Calculated properties

Calculations on Al3SbAs2 in P3m1 with HSE03 yield a calculated band gap of 1.2 eV.

Calculations on Al2AsSb in P-4m2 with r²SCAN yield a calculated band gap of 1.1 eV.

With r²SCAN, we obtain for InGaPAs in Pmm2 (under uniaxial strain of +1.2% in the [010] direction) a calculated band gap of 0.4 eV.

Calculations on K2Be2AsSb in P-6m2 with HSE06@PBE yield a calculated band gap of 1.2 eV.

With GGA-PBEsol, we obtain for YInSc8Ga2N12 in C2/m a calculated band gap of 0.4 eV.

Calculations on Sr2ZrTiO6 (strontium zirconium titanium oxide) in P4mm with HSE06 yield a calculated band gap of 4.1 eV.

Calculations on RhNi2AgAl4 intermetallic in P4/mmm with GGA-PBE yield a calculated band gap of 0.0 eV.

With GGA-PBEsol, we obtain for SmLuCl6 in P-6 a calculated band gap of 0.0 eV.

Calculations on akimotoite (magnesium metasilicate) (ε_biax = -1.5% in the (0001) plane) with HSE06+D3(BJ)-ATM yield a calculated band gap of 8.4 eV. Experiment gives unstrained MgSiO3 (enstatite, Pbca) a band gap of 8.8 eV (300 K, normal-incidence specular reflectance).

With r²SCAN, we obtain for HfTi3N4 in R-3m (-1% uniaxial strain along [0001]) a calculated band gap of 0.0 eV.

With GGA-PBE, we obtain for HfTa2C3 in P-3m1 a calculated band gap of 0.0 eV.

With HSE06, we obtain for a two-dimensional structure of tungsten disulphide (WS2) (both in-plane lattice constants changed by +3%) a calculated band gap of 1.8 eV.

Calculations on BaSrTi2O6 in Pm with GGA-PBEsol yield a calculated band gap of 2.0 eV. When Ba0.5Sr0.5TiO3 (alloy, Pm-3m) is measured, the optical gap is 3.05 eV (film, spin-coated at 5500 rpm on Si(100), annealed 850 C, reflectance Tauc plot).

With optB88-vdW, we obtain for WMo3Se6Te2 in P3m1 a calculated band gap of 0.7 eV.

With HSE06@PBE, we obtain for Tl3BrI2 in P4/mmm a calculated band gap of 2.0 eV.

With AM05, we obtain for TaMo3S6Se2 in Imm2 (under uniaxial strain of -2% in the [100] direction) a calculated band gap of 0.0 eV.

Calculations on SnGeSi2O8 in Imm2 (under uniaxial strain of +1% in the [010] direction) with HSE06@PBE yield a calculated band gap of 4.6 eV.

With GW (G0W0 from PBEsol), we obtain for Ba2LaTaO6 in R-3 a calculated band gap of 5.1 eV.

Calculations on orthorhombic zinc silicon nitride with PBEsol+D3(BJ) yield a calculated band gap of 3.4 eV.

With HSE06@PBE, we obtain for YGaAl2O6 (yttrium gallium aluminum oxide) in R32 (ε_biax = +2% in the (0001) plane) a calculated band gap of 4.0 eV.

With GGA-PBEsol, we obtain for Zn3Pt3Si2 (zinc platinum silicide) in Pmmm (at p = 12 GPa) a calculated band gap of 0.0 eV.

With GGA-PBE, we obtain for SiGe in R3m (ε_biax = +0.8% in the (0001) plane) a calculated band gap of 0.3 eV. As measured, Si0.5Ge0.5 (alloy, amorphous) has an optical gap of 1.45 eV (film, hydrogenated a-Si,Ge:H, about 50 at.% Ge, glow discharge, Tauc plot).

With LDA+SOC, we obtain for HfNb2CN2 in P3m1 a calculated band gap of 0.0 eV.

Calculations on a sheet of GeSb2Se2Te2 with HSE06@PBE yield a calculated band gap of 0.9 eV.